sapphire (Al$_{2}$O$_{3}$), zirconium-gallium pair (Zr$_\text{Al}$–Ga$_\text{Al}$), charge 0, spin 1/2, about C1 symmetry, nucleus: O with 2 Al at 1.82 to 1.86 Å, 1 Ga at 2.07 Å and 1 Zr at 2.19 Å, 2.19 Å from the atom with the most spin by PBEsol on HSE06 geometries (remark: this charge is never the stable one) → ¹⁷O hyperfine coupling (A$_{xx}$ + A$_{yy}$ + A$_{zz}$)/3 -9.61 MHz, anisotropic part b of the ¹⁷O hyperfine interaction (A∥ = a$_{iso}$ + 2b) -3.87 MHz, ¹⁷O quadrupolar coupling constant C$_{Q}$ 2.74 MHz, spin-up minus spin-down electron count in the atom's Voronoi cell 0.044 electrons
monoclinic ZrO$_{2}$ [P2$_{1}$/c], tantalum-calcium pair (Ta$_\text{Zr}$–Ca$_\text{Zr}$), charge 0, spin 1/2, about C1 symmetry, nucleus: O with 3 Zr at 2.06 to 2.23 Å, 2.61 Å from the atom with the most spin by PBEsol on HSE06 geometries (remark: this charge is never the stable one) → ¹⁷O hyperfine coupling (A$_{xx}$ + A$_{yy}$ + A$_{zz}$)/3 -10.1 MHz, anisotropic part b of the ¹⁷O hyperfine interaction (A∥ = a$_{iso}$ + 2b) -16.2 MHz, ¹⁷O quadrupolar coupling constant C$_{Q}$ -1.94 MHz, spin-up minus spin-down electron count in the atom's Voronoi cell 0.104 electrons
monoclinic HfO$_{2}$ [P2$_{1}$/c], vacancy-tungsten pair (Va$_\text{Hf}$–W$_\text{Hf}$), charge -3, spin 1/2, about C1 symmetry, nucleus: O with 1 W at 1.85 Å and 1 Hf at 2.01 Å, 1.85 Å from the atom with the most spin by PBEsol on HSE06 geometries → ¹⁷O hyperfine coupling (A$_{xx}$ + A$_{yy}$ + A$_{zz}$)/3 3.73 MHz, anisotropic part b of the ¹⁷O hyperfine interaction (A∥ = a$_{iso}$ + 2b) -11.3 MHz, spin-up minus spin-down electron count in the atom's Voronoi cell 0.087 electrons